| compound | space group | method | reflectance (450 nm) [%] | reflectance (550 nm) [%] | reflectance (633 nm) [%] | reflectance (650 nm) [%] |
|---|---|---|---|---|---|---|
| tetragonal Y3MgZn2 | P4/mmm | r²SCAN | 48 | 53 | 54 | 55 |
| Sr4Mg3Zn | P4/mmm | r²SCAN | 58 | 60 | 58 | 57 |
| monoclinic Ag4AuSb | Pm | r²SCAN | 62 | 71 | 71 | 72 |
| monoclinic Mg6In5Ga | C2/m | r²SCAN | 83 | 75 | 70 | 76 |